Simulation summary

Yb2AlTaO6 in P21/c by DD-RSH-CAM with spin-orbit coupling → calculated DD-RSH-CAM minimum direct gap minus fundamental gap 0.00 eV
beta-Ga$_2$Se$_3$ by DD-RSH-CAM with spin-orbit coupling → calculated DD-RSH-CAM minimum direct gap minus fundamental gap 0.00 eV
TaAlN$_2$ in #194 by DD-RSH-CAM with spin-orbit coupling → calculated DD-RSH-CAM minimum direct gap minus fundamental gap 0.42 eV
RhPtNaO$_4$ in #62 by DD-RSH-CAM with spin-orbit coupling → calculated DD-RSH-CAM minimum direct gap minus fundamental gap 0.04 eV